Computed values

compound	symmetry	case	functional	formation energy [eV per atom]	experiment
PbₓRu₁₋ₓTe (x = 0.933)	Fm3̄m	statistically disordered mixed crystal	r²SCAN+rVV10	-0.4	-
YMoₓMn₁₋ₓB₄ (x = 0.75)	Pbam	statistically disordered mixed crystal	r²SCAN	-0.7	-
C₁₆H₁₇CuNO₄S	P1̄	-	r²SCAN+rVV10	-0.2	-
titanium triselenide	P2₁/m	-	r²SCAN+rVV10	-1.0	-
Cu₂ZnSn₀.₇₅Ge₀.₂₅S₄	Pmn2₁	statistically disordered mixed crystal	r²SCAN	-0.6	-
CaAuAl₄Ge₂	R3̄m	-	r²SCAN	-0.5	-
rock-salt CaO	Fm-3m	-	r²SCAN	-3.2	formation enthalpy -634.3 kJ/mol (rock-salt, 298 K)
ScₓY₁₋ₓN (x = 0.108)	Fm3̄m	statistically disordered mixed crystal	r²SCAN	-2.0	-